Q: What does r2SCAN meta-GGA give for an yttrium substitutional on hafnium adjacent to a scandium substitutional on hafnium in baddeleyite-type hafnium oxide?
A: The metastable (0/−) acceptor level above the valence band is 0.42 eV and the metastable (−/2−) double acceptor level above the valence band is 0.25 eV.

Task: estimate the PBE0 result for O vacancy in Si2N2O [Cmc21].
Answer: metastable (2+/+) double donor level above the valence band 2.07 eV and metastable (+/0) donor level above the valence band 1.37 eV

Q: What does HSE06 hybrid DFT give for F on O's site next to N on O's site in monoclinic ZrO2 [P21/c] (remark: F_O–N_O(+5) may not be converged)?
A: The metastable (5+/4+) transition level above the valence band is 1.47 eV and the metastable (5+/4+) transition level below the conduction band is 3.74 eV.

Task: estimate the HSE06 hybrid DFT result for a vacancy of Zr next to interstitial H in HfZrO4 [Pc] (an ordered alloy).
Answer: metastable (−/2−) double acceptor level above the valence band 1.98 eV, metastable (−/2−) double acceptor level below the conduction band 3.60 eV, metastable (2−/3−) triple acceptor level above the valence band 1.38 eV and metastable (2−/3−) triple acceptor level below the conduction band 4.20 eV

Q: What does HSE06 hybrid DFT give for a silicon substitutional on lanthanum adjacent to a germanium substitutional on lanthanum in hexagonal lanthanum oxide?
A: The metastable (−/2−) double acceptor level above the valence band is 4.13 eV and the metastable (−/2−) double acceptor level below the conduction band is 1.18 eV.

Task: estimate the HSE06 hybrid DFT result for a fluorine substitutional on oxygen adjacent to a carbon substitutional on oxygen in beta-gallium oxide [C2/m, No. 12] (remark: C_O–F_O(+5) may not be converged).
Answer: metastable (5+/4+) transition level above the valence band 1.97 eV and metastable (5+/4+) transition level below the conduction band 2.21 eV

Task: estimate the HSE06 hybrid DFT result for a sulfur divacancy in zinc-blende ZnS.
Answer: metastable (+/0) donor level above the valence band 1.19 eV, metastable (+/0) donor level below the conduction band 2.18 eV, metastable (0/−) acceptor level above the valence band 2.92 eV, metastable (0/−) acceptor level below the conduction band 0.45 eV, metastable (−/2−) double acceptor level above the valence band 2.83 eV and metastable (−/2−) double acceptor level below the conduction band 0.54 eV

Task: estimate the HSE06 hybrid DFT result for Ca on Y's site next to Si on Y's site in cubic Y2O3 [Ia-3].
Answer: metastable (0/−) acceptor level above the valence band 5.16 eV, metastable (0/−) acceptor level below the conduction band 0.50 eV, metastable (−/2−) double acceptor level above the valence band 4.80 eV and metastable (−/2−) double acceptor level below the conduction band 0.86 eV

Task: estimate the r2SCAN meta-GGA result for B on Ga's site next to N on As's site in zinc-blende GaAs [F-43m].
Answer: metastable (0/−) acceptor level above the valence band 0.74 eV

Q: What does HSE06 hybrid DFT give for C on Al's site next to F on O's site in alpha-Al2O3 [R-3c] (remark: C_Al–F_O can rearrange into a lower defect)?
A: The metastable (0/−) acceptor level above the valence band is 5.63 eV, the metastable (0/−) acceptor level below the conduction band is 2.48 eV, the metastable (−/2−) double acceptor level above the valence band is 5.29 eV and the metastable (−/2−) double acceptor level below the conduction band is 2.81 eV.

Task: estimate the r2SCAN meta-GGA result for O on P's site next to Zn on Ga's site in zinc-blende GaP [F-43m].
Answer: metastable (0/−) acceptor level above the valence band 1.67 eV and metastable (−/2−) double acceptor level above the valence band 1.63 eV

Q: What does r2SCAN meta-GGA give for a carbon substitutional on oxygen adjacent to an arsenic substitutional on silicon in low quartz (silica) (remark: As_Si–C_O(-3) has rearranged away from the named sites; the host may rearrange around As_Si–C_O(-3); As_Si–C_O(-3) may not be converged; As_Si–C_O can rearrange into a lower defect)?
A: The metastable (2−/3−) triple acceptor level above the valence band is 5.58 eV.

Q: What does r2SCAN meta-GGA give for Mg on Ti's site next to interstitial H in anatase TiO2 [I41/amd]?
A: The metastable (0/−) acceptor level above the valence band is 0.18 eV.

Q: What does HSE06 hybrid DFT give for P on N's site next to interstitial N in wurtzite GaN [P63mc] (remark: P_N–N_i(+3) has rearranged away from the named sites)?
A: The metastable (4+/3+) transition level above the valence band is 0.15 eV, the metastable (4+/3+) transition level below the conduction band is 3.05 eV, the metastable (3+/2+) triple donor level above the valence band is 1.89 eV and the metastable (3+/2+) triple donor level below the conduction band is 1.31 eV.

Task: estimate the HSE06 hybrid DFT result for B on C's site next to Mg on Si's site in 4H-SiC [P63mc] (remark: B_C–Mg_Si can rearrange into a lower defect).
Answer: metastable (2+/+) double donor level above the valence band 0.26 eV, metastable (2+/+) double donor level below the conduction band 2.88 eV, metastable (+/0) donor level above the valence band 0.60 eV, metastable (+/0) donor level below the conduction band 2.54 eV, metastable (0/−) acceptor level above the valence band 0.65 eV and metastable (0/−) acceptor level below the conduction band 2.49 eV

Task: estimate the r2SCAN meta-GGA result for O on N's site next to O on N's site in BN [F-43m].
Answer: metastable (2+/+) double donor level above the valence band 4.14 eV and metastable (+/0) donor level above the valence band 2.84 eV